C16 Zr2Ni (I4/mcm) | r²SCAN | elastic stiffness C11: 165 GPa | elastic stiffness C12: 136 GPa | elastic stiffness C13: 89.0 GPa | elastic stiffness C33: 160 GPa | elastic stiffness C44: 24.2 GPa | elastic stiffness C66: 4.9 GPa; vs lab value: C11 = 159 GPa (CuAl2 (C16) type), C12 = 134 GPa (CuAl2 (C16) type), C13 = 85.7 GPa (single crystal, 293 K), C33 = 147 GPa (CuAl2 (C16) type), C44 = 24 GPa (CuAl2 (C16) type), C66 = 9.66 GPa (single crystal, 293 K)
Sn4Ag2Sc3 (C2/m) | r²SCAN | reflectivity at 450 nm: 51 % | reflectivity at 550 nm: 56 % | reflectivity at 633 nm: 55 % | reflectivity at 650 nm: 55 %
NiFe3Ti4 (Pmmm) | r²SCAN | formation energy from the elements: -0.26 eV atom⁻¹
CeHBrCl (P63mc) | HSE06 | computed band gap: 4.17 eV
TaSb3O8 (Pc) | r²SCAN | elastic stiffness C11: 155 GPa | elastic stiffness C12: 57.1 GPa | elastic stiffness C13: 41.8 GPa | elastic stiffness C22: 207 GPa | elastic stiffness C23: 23.0 GPa | elastic stiffness C33: 216 GPa
Ag2Ru2O7 (C2/m) | r2SCAN shifted to the HSE06 gap | long-wavelength index of refraction: 3.08 | electronic contribution to the dielectric constant: 9.50 | 589 nm refractive index: 3.62 | double refraction at long wavelengths: 0.690 | birefringence at a wavelength of 589 nm: 1.373 | direct-transition absorption onset at α = 1 × 10⁴ cm⁻¹: 1.55 eV
CsYZnO3 (Cmcm) | HSE06 | computed lowest direct bandgap: 4.71 eV | computed band gap including spin-orbit coupling: 4.61 eV
CsLiMgPo2 (I-4m2) | HSE06 | computed lowest direct bandgap: 2.31 eV | computed band gap including spin-orbit coupling: 1.55 eV | computed min. direct gap (incl. SOC): 1.55 eV
Nb4Ru4Ir5 (I4/m) | r²SCAN | average net Bader charge per Nb atom: 1.40 e | average net Bader charge per Ru atom: -0.33 e | average net Bader charge per Ir atom: -0.86 e
In4AsP3 (P-43m) | r2SCAN+rVV10 | elastic stiffness C11: 95.6 GPa | elastic stiffness C12: 54.0 GPa | elastic stiffness C44: 43.6 GPa
Ca2SrN (R-3m) | r2SCAN+rVV10 | EFG V_zz (Sr): -9.15 ×10²¹ V/m² | asymmetry parameter of the electric field gradient at Sr: 0.00 | Sr quadrupolar coupling constant C_Q (absolute value): 67.5 MHz | highest nuclear quadrupole resonance frequency of strontium: 11.2 MHz | EFG V_zz (Ca): 1.11 ×10²¹ V/m² | asymmetry parameter of the electric field gradient at Ca: 0.00
In4Pd6Ba (P-6m2) | r²SCAN | imaginary dielectric function ε_2 (interband only) at 3 eV: 9.1 | imaginary dielectric function ε_2 (interband only) at 5 eV: 5.0
Al3Au6Y2 (R-3c) | r²SCAN | imaginary dielectric function ε_2 (interband only) at 0.5 eV: 67 | imaginary dielectric function ε_2 (interband only) at 0.75 eV: 67 | imaginary dielectric function ε_2 (interband only) at 1 eV: 49 | imaginary dielectric function ε_2 (interband only) at 1.25 eV: 32 | imaginary dielectric function ε_2 (interband only) at 1.5 eV: 22 | imaginary dielectric function ε_2 (interband only) at 2 eV: 15
CrFeAs2 (Pnnm) | r²SCAN | net magnetization: 1.40 μB/atom
NbTiHf2O (P4/mmm) | r²SCAN | mean atomic volume: 16.4 Å^3/atom
ZnSc2VO6 (P1) | r2SCAN+U | net magnetization: 0.10 μB/atom
RuPdF6 (P-31c) | r²SCAN | formation energy from the elements: -1.78 eV atom⁻¹
PuAg5Br12 (C2/m) | r2SCAN+rVV10 | mean atomic volume: 28.1 Å^3/atom
P4O6S4 (I-4c2) | r2SCAN+rVV10 | K/G: 1.56 | speed of sound (longitudinal): 2.94 km s⁻¹ | transverse speed of sound: 1.73 km s⁻¹ | Debye-averaged speed of sound: 1.91 km s⁻¹ | Debye temperature θ_D: 214 K | minimum lattice thermal conductivity κ_min: 0.50 W/(m·K)
GaZn5Au8 (I-4) | r²SCAN | bare intraband plasma frequency ħω_p: 6.10 eV | smallest eigenvalue of the unscreened plasma frequency tensor: 6.01 eV | −ε_1/ε_2 at 633 nm: 2.4 | solar absorptance at zero transmittance: 15 % | visible light transmittance of a 10 nm film: 28 % | hyperbolic spectral bandwidth Δ(ħω): 0.00 eV
Ga3HfY (Cmcm) | r²SCAN | ε′(633 nm): 2.2 | imaginary part of the dielectric function at 633 nm: 16
Zr2NbZn (P4/mmm) | r²SCAN | reflection dip wavelength λ_dip: 620 nm | R_min at the reflectivity dip: 50 %
Ga5CuNiLa (Imm2) | r²SCAN | reflectivity at 450 nm: 57 % | reflectivity at 550 nm: 60 % | reflectivity at 633 nm: 62 % | reflectivity at 650 nm: 62 %
Tl3TcBr7 (Cm) | HSE06 | computed lowest direct bandgap: 2.13 eV
IrRu2La6 (C2/m), 99Ru Mössbauer spectrum | r²SCAN | Ru IS vs. Ru metal: 0.07 mm/s | e²qQ for Ru: 0.89 mm/s | EFG V_zz (Ru): 11.5 ×10²¹ V/m² | asymmetry parameter of the electric field gradient at Ru: 0.24
VTa2Te4 (C2/m) | r²SCAN | first-neighbor distance r(V–Te): 2.74 Å | first-neighbor distance r(Ta–Te): 2.75 Å
Y6WTe2 (P-62m) | r2SCAN+rVV10 | average net Bader charge per Y atom: 1.24 e | average net Bader charge per W atom: -3.88 e | average net Bader charge per Te atom: -1.79 e
Co6Si2B (P-62m) | r²SCAN (remark: metallic, and in good metals electrons carry most of the heat) | K/G: 2.29 | speed of sound (longitudinal): 6.85 km s⁻¹ | transverse speed of sound: 3.60 km s⁻¹ | Debye-averaged speed of sound: 4.03 km s⁻¹ | Debye temperature θ_D: 555 K | minimum lattice thermal conductivity κ_min: 1.7 W/(m·K)
NiCo2Y2B6 (Cmmm) | r²SCAN | reflectivity at 450 nm: 50 % | reflectivity at 550 nm: 54 % | reflectivity at 633 nm: 58 % | reflectivity at 650 nm: 58 %
ZrMo3 (P4/mmm) | r²SCAN | imaginary dielectric function ε_2 (interband only) at 0.5 eV: 43 | imaginary dielectric function ε_2 (interband only) at 0.75 eV: 38 | imaginary dielectric function ε_2 (interband only) at 1 eV: 35 | imaginary dielectric function ε_2 (interband only) at 1.25 eV: 34 | imaginary dielectric function ε_2 (interband only) at 1.5 eV: 32 | imaginary dielectric function ε_2 (interband only) at 2 eV: 24
Cr8FeZn3Se16 (R3m) | r²SCAN | formation energy from the elements: -0.83 eV atom⁻¹
HgAg3Na3Cl8 (R-3m) | r2SCAN + SOC | energy separation of the spin-split valence bands: 0.00 meV | coefficient α of the SOC-induced valence-band spin splitting: 0.00 eV Å | conduction-band spin splitting: 0.00 meV | spin-splitting coefficient α_CB: 0.00 eV Å